First-principles data

| crystal | symmetry | system | functional | calculated smallest direct gap [eV] |
|---|---|---|---|---|
| PbGeS2 | Pmc21 | -1.5% uniaxial strain along [100] | HSE06@PBE | 1.813 |